Calculated properties

orthorhombic AlTeBr (space group #61) was studied in a calculation of effective masses (r2SCAN on HSE06+D3's structure, without spin-orbit coupling), where its conduction-band density of states effective mass equals 2.47 mₑ, its hole density-of-states effective mass equals 2.95 mₑ, its mean hole effective mass mh* equals 1.82 mₑ, its minimum interband spacing to the next-higher band over near-edge electron states equals 0.00 eV, its smallest principal value of the conduction-band effective mass tensor equals 0.50 mₑ and its m*e along the heaviest axis equals 1.66 mₑ.
tetragonal AgAlGeO₄ (space group #82) was studied in r2SCAN+rVV10, where its conduction-band density of states effective mass equals 0.38 mₑ, its hole density-of-states effective mass equals 12.26 mₑ, its minimum interband spacing to the next-higher band over near-edge electron states equals 4.63 eV, its smallest principal value of the conduction-band effective mass tensor equals 0.38 mₑ, its m*e along the heaviest axis equals 0.40 mₑ and its energy of the lowest opposite-spin conduction state above the conduction band minimum equals 0.00 eV.